First-principles data

With rev-vdW-DF2, we obtain for an ordered monolayer of the amine C12H27N (R-NH2 → RNH2*, R = dodecyl) on clean rutile TiO2(110) (3.49 molecules per square nanometre, with 2 in the computational cell) (remark: not checked against measurements; sensitive to the slab's thickness) a per-molecule reaction energy ΔEr (from the uncoated surface and gaseous reactant, ΔEr < 0 favorable) of -2.09 eV and an areal reaction energy ΔE/A (uncoated surface and gas as reference, ΔE < 0 favorable) of -7.3 eV/nm².
With DFT-r2SCAN, we obtain for Y-site Ca next to O-site N in cubic Y2O3 [Ia-3, #206] (charge +3, C1 symmetry, atom: the defect's N, with 2 O, 1 Ca and 3 Y as neighbours) an Einstein frequency along the stiffest axis (all other atoms fixed) of 867 cm^-1, an Einstein-oscillator wavenumber ν̃_E for one atom vibrating along its second-stiffest axis in an otherwise rigid lattice of 708 cm^-1 and a lowest vibrational wavenumber from the single-atom partial Hessian (all other atoms frozen) of 205 cm^-1.
With harmonic transition-state theory on rev-vdW-DF2, we obtain for the reaction Al(CH3)(Cp)* → Al(Cp)* + CH3* on Al/Ir-terminated IrAl(110) (remark: this method missed its lab check on barriers; an adsorbate's ring lies on the surface, and has nearly left its metal) a log10 kf(200 °C) in s⁻¹ of -3.3, a log10 kf(300 °C) in s⁻¹ of -0.5 and a log10 kf(400 °C) in s⁻¹ of 1.5.
With HSE06-D3(BJ)//r2SCAN+rVV10 with a ωB97M-V cluster correction, we obtain for the etch step (*Si)2(*SiCl)SiCl + Cl(g) → (*Si)(*SiCl)SiCl2 + *Si• (Cl• breaking the Si-Si back bond; biaxially strained by +2%) on Si(100)(2×1)-Cl, one Cl atop each dimer atom (surface unit cell of 1.23 nm²) (remark: not checked against measurements; without the halogen atom's spin-orbit coupling) a ΔE_ads before reaction (negative if bound) of -0.12 eV and an energy of the product relative to the separated reactants of -1.49 eV.
Calculations on C on Cd's site in Mg3CdTe4 [P-43m] (an ordered alloy) with DFT-HSE06 yield a zero-phonon line for electron capture in charge state +1 of 1.73 eV, a lattice reorganization energy λ (e⁻ capture, initial q = +1) of 0.34 eV, a mean phonon energy of the q → q − 1 electron-capture transition with q = +1 of 24 meV, a Huang–Rhys factor (lower bound) for electron capture in the +1 charge state of 14.2, a classical barrier height Eb for radiationless electron capture at defect charge +1 of 1.42 eV and an emission maximum assuming radiative electron capture by a center of charge +1 of 1.39 eV.
Calculations on an In atom (bonded to 5 O and 1 H; to 6 O without the defect; 2.16 Å from the defect) at an O vacancy holding two H (charge +2; as one H on metal and a hydroxyl; the missing O was bonded to 4 In; nearest metals In at 2.2 Å, In at 2.2 Å, In at 2.2 Å, In at 2.7 Å and In at 3.8 Å) in a-InGaO (In:Ga = 3:1) with LAK on r2SCAN geometries (remark: such values missed their lab check, which had only other elements; a learned potential made the glass) yield a ¹¹⁵In NMR quadrupolar coupling parameter C_Q of -178 MHz.
With HSE06-D3(BJ)//r2SCAN+rVV10, we obtain for the reaction Mg(OH)* + F* → Mg vacancy + MgF(OH)(g) at a top Mg atom (originally bonded to 5 F) on MgF2(110) surface (surface unit cell of 1.58 nm²) (remark: not checked against measurements) an E_des of the etch product of 6.07 eV.
As measured, Co (phase not stated) has a mean surface energy of 2.282 J/m² (high temperature, printed temperature unit doubtful). With r2SCAN+rVV10 on rescaled PBEsol geometries, we obtain for the (40-43) surface plane of Co [P63/mmc, #194] (non-reconstructed, misoriented from (10-11), terraces capped by a narrowly spaced plane pair, energetically preferred edge termination at the PBEsol level, its lowest-coordination site being Co with 8 nearest neighbors) (remark: not checked against measurements; a single point with large forces left, so relaxing it would change the energy) a surface energy per unit area of 2.9 J/m^2.
Calculations on AlH3 adsorbed on Al/Ru-terminated RuAl(110) with detailed balance with unit sticking on r2SCAN+rVV10//rev-vdW-DF2 (remark: the same calculation in rev-vdW-DF2 missed its lab check on binding energies; the slab's lower magnetic state isn't used) yield a log10 k_des(200 °C) in s⁻¹ of -30.0, a log10 k_des(300 °C) in s⁻¹ of -22.1 and a log10 k_des(400 °C) in s⁻¹ of -16.5.
Calculations on the ligand transfer F* + Al(NMe2)3 → NMe2* + AlF(NMe2)2, which hands NMe2 to a top Li atom (originally bonded to 5 F) on LiF(100) surface (surface unit cell of 1.18 nm²) with r2SCAN+rVV10 (remark: not checked against measurements) yield a ΔE_ads before reaction (negative if bound) of -1.45 eV and a net reaction energy including product desorption, relative to the separated reactants, for the lowest-energy surface form found of 1.82 eV.
Calculations on a surface Mo atom (bonded to 2 O and 10 Mo, and to N of the adsorbate; 1.0 Å below the adsorbate-free surface's top heavy atom) beside reacted Hf(NEtMe)4 (split into C9H24HfN3 (on Mo and O) and C3H8N (on Mo)) on O-covered Mo(110) (0.50 ML, threefold sites, 2×1) (surface coverage 0.55 nm⁻²) with r2SCAN ΔSCF on r2SCAN+rVV10 geometries (remark: its lab check passed, but had no case like this; other products may be lower) yield a Mo 3d5/2 binding energy (referenced to the Fermi level, calibrated to one measured line) of 228.38 eV, a ΔBE(Mo 3d5/2) vs. the substrate peak of 0.49 eV, a Mo 3d5/2 XPS shift due to initial-state effects, measured from the substrate's own peak of 0.55 eV and a final-state term of ΔEB(Mo 3d5/2) relative to the substrate peak of -0.06 eV.
Calculations on Si-site B next to O-site S in α-quartz SiO2 (charge 0, spin 1/2, about C1 symmetry, nucleus: O with 1 B at 1.37 Å and 1 Si at 1.60 Å, 2.96 Å from the atom with the most spin) with DFT-HSE06 yield a smallest-magnitude principal value of the ¹⁷O hyperfine tensor of -0.18 MHz, an oxygen-17 hyperfine interaction tensor eigenvalue with the middle absolute value of -0.18 MHz, a largest-magnitude principal value of the ¹⁷O hyperfine tensor of -11.6 MHz and a core spin-polarisation contribution to A_iso(¹⁷O) of 2.92 MHz.
With optB88-vdW//rev-vdW-DF2, we obtain for CH3CHNHCH3(ads) → CH3CNHCH3(ads) + H(ads) on CoSi2(110) with mixed Co/Si termination (remark: not checked against measurements) a surface reaction energy ΔE, each adsorbate in its own cell of 0.66 eV.
With DFT-HSE06, we obtain for N on O's site next to P on Si's site in ZrSiO4 [I41/amd] (in its lowest form at each charge) (remark: not checked against measurements) a relaxation volume for q = +1, EF at the VBM of 0.6 Å³ and a relaxation volume in charge state +1 with the Fermi level at the conduction band minimum of 5.0 Å³.
Calculations on the reaction AlH2(iPr-amd)* → AlH2* + iPr-amd* on Al-terminated Ni2Al3(10-11) (iPr-amd: N,N'-diisopropylacetamidinate) with optB88-vdW//rev-vdW-DF2 (remark: the same calculation in rev-vdW-DF2 missed its lab check) yield a reaction barrier measured from the adsorbed reactant of 1.14 eV and an ETS relative to the gas-phase reactant of -1.13 eV.
Calculations on a Zn atom (bonded to 4 O; 2.24 Å from the defect) at an O vacancy (charge +2; the missing O was bonded to 1 Ga and 3 Zn; nearest metals Zn at 2.2 Å, Zn at 2.3 Å, Zn at 2.3 Å, Ga at 2.7 Å and Zn at 3.2 Å) in a-In–Ga–Zn–O with cation ratio In:Ga:Zn = 1:1:2 with DFT-r2SCAN (remark: such values missed their lab check; a learned potential made the glass) yield a ⁶⁷Zn C_Q of 47.8 MHz and a η (EFG) of 0.24.